Calculated properties

Ba$_2$SrMn$_2$O$_8$ (R$\bar{3}$m, No. 166)
functional: PBEsol+U
remark: doubtful: it includes the strain energy of another functional's geometry
energy relative to the composition-weighted average of Ba$_3$Mn$_2$O$_8$ and Sr$_3$Mn$_2$O$_8$ in their R$\bar{3}$m forms: 11.53 meV per atom